formula	symmetry	functional	result
potassium plutonium fluoride K4PuF10	C2/m, #12	r2SCAN+U	occupation n_3p per K atom 6.0; band center ε_3p − E_VBM of occupied K states -9.29 eV; occupation n_6d per Pu atom 1.2; band center ε_6d − E_VBM of occupied Pu states -2.64 eV; occupation n_5f per Pu atom 4.4; band center ε_5f − E_VBM of occupied Pu states -1.09 eV
thallium manganese chromium fluoride Tl3Mn2CrF9	C2/m, #12	r2SCAN+U	V/N 15.3 Å^3/atom
LaRh3Sb	Imma	r2SCAN	computed energy gap including spin-orbit interaction 0.00 eV
Zr3Ni2B2N3	I4/mmm, #139	r2SCAN	NN B–N separation 1.49 angstrom; NN Ni–B separation 2.05 angstrom; NN Zr–N separation 2.14 angstrom
sodium zinc tin oxide Na2ZnSnO4	P2/m, #10	r2SCAN	electron effective mass in a direction tilted 4 degrees from the perpendicular to the ab plane 0.39 m₀; electron effective mass perpendicular to that direction 0.31 m₀
Mg2Rh3Te	P-3m1	r2SCAN	reflectivity at 450 nm 47 %; reflectivity at 550 nm 52 %; reflectivity at 633 nm 51 %; reflectivity at 650 nm 51 %
calcium manganese bromide CaMn5Br12	C2/m, #12	HSE06	max. abs. magnetic moment per Mn atom (within atomic spheres) 4.58 μB
Pb2B2S5	P41212, #92	r2SCAN	rate of change of the band gap with pressure -11.3 meV/GPa; computed dE_g/d ln V 0.47 eV; computed dE_g^dir/d ln V -0.29 eV; bulk modulus −V(∂P/∂V) 41.4 GPa
lithium yttrium neptunium sulfide Li4YNp3S8	R-3m, #166	r2SCAN	NN Li–S separation 2.75 angstrom; NN Y–S separation 2.75 angstrom; NN Np–S separation 2.79 angstrom
C3H6KNO5	P21/c, #14	r2SCAN+rVV10	N NQCC (absolute value) 5.57 MHz; highest NQR transition frequency for N 5.47 MHz
La3Ni intermetallic	Pnma, #62	r2SCAN	intraband plasma frequency 2.13 eV; root-mean-square Fermi velocity 2.26 ×10⁵ m/s; ρ_0λ product 26.3 ×10⁻¹⁶ Ω m²; minimum unscreened plasma frequency 2.07 eV; maximum Drude plasma frequency 2.19 eV; ρλ along the most favorable axis 25.3 ×10⁻¹⁶ Ω m²
copper niobium selenide CuNb3Se6	P63/mcm, #193	r2SCAN	mean Bader basin volume V_Bader of Cu 12.0 Å3; mean Bader basin volume V_Bader of Nb 14.2 Å3; mean Bader basin volume V_Bader of Se 25.0 Å3
lithium yttrium plutonium oxide Li2YPuO6	R-3, #148	r2SCAN	magnetic moment 0.00 μ_B/atom
strontium cerium thorium phosphide Sr3CeTh2P6	C2/m, #12	r2SCAN+rVV10	computed band gap 0.79 eV
CaMnGa3 intermetallic	I-4m2, #119	r2SCAN	V/N 19.3 Å^3/atom
Ca2AgIn3	Pmm2	r2SCAN	elastic stiffness C44 39.0 GPa; elastic stiffness C55 24.9 GPa; elastic stiffness C66 27.0 GPa
ordered CrBr0.5Cl1.5	Pm, #6	r2SCAN+U+rVV10	magnetic moment 0.00 μ_B/atom
RuK2Br4Cl2	C2/m, #12	HSE06	computed smallest valence-to-conduction band separation at the same k-point 1.80 eV
barium cobalt arsenide BaCo6As4	I4/mmm, #139	r2SCAN	NN Co–As separation 2.29 angstrom; NN Ba–As separation 3.34 angstrom
SnRb2SbH	P21/m, #11	r2SCAN+rVV10 shifted to the HSE06 gap	computed onset–gap separation (E_onset − E_gap) 0.23 eV; direct absorption onset at α = 10 μm⁻¹ 2.24 eV; coefficient of direct absorption for 589 nm light 4.6 per μm; limiting efficiency of a 0.5-micrometre-thick solar cell based on the direct absorption spectrum 24.0 %
hafnium copper boride HfCuB	Cmcm, #63	r2SCAN	mean Bader effective charge Q_B of Hf 1.63 e; mean Bader effective charge Q_B of Cu -0.49 e; mean Bader effective charge Q_B of B -1.14 e
C16H32In2N4	P-1, #2	r2SCAN+rVV10	principal EFG component V_zz at the In site 21.4 ×10²¹ V/m²; In quadrupolar asymmetry parameter η_Q 0.12; In NQCC (absolute value) 399 MHz; highest NQR transition frequency for In 66.4 MHz
Al2Ag2TeS3	C2, #5	r2SCAN	incompressibility 60 GPa
ScHf2Zn9 intermetallic	R-3m, #166	r2SCAN	incompressibility 110 GPa
LaYMg2	P4/mmm	r2SCAN	bulk resistivity times mean free path along the axis where the product is largest 22.0 ×10⁻¹⁶ Ω m²; transport spin polarization P_t 4 %
Y5AuZn4 intermetallic	P4/mmm, #123	r2SCAN	V/N 22.7 Å^3/atom
SnNaBrF2	P21/m, #11	r2SCAN	m_e*[010] 0.51 m₀; m_e* (5° from [10−1]) 0.67 m₀; m_e* (6° from [101]) 3.2 m₀
Mg13In16 intermetallic	I-43m, #217	r2SCAN	In 5s PDOS at E_F (states/eV/In atom) 0.11; In 5p PDOS at E_F (states/eV/In atom) 0.33
La8PdAg2 intermetallic	C2/m, #12	r2SCAN	NN La–Ag separation 3.03 angstrom; NN La–Pd separation 3.11 angstrom
Ca2IrSn2 intermetallic	C2/m, #12	r2SCAN	DOS at E_F 0.53 per eV per atom
Ni2YGeSi	I4mm, #107	r2SCAN	occupation n_4d per Y atom 2.2; E_F-referenced center of mass of the occupied Y 4d partial DOS -2.84 eV; occupation n_3d per Ni atom 8.9; E_F-referenced center of mass of the occupied Ni 3d partial DOS -2.22 eV; occupation n_4s per Ge atom 1.4; E_F-referenced center of mass of the occupied Ge 4s partial DOS -9.44 eV
iron chromium oxide Fe2CrO5	Cmcm, #63	r2SCAN+U	V/N 11.1 Å^3/atom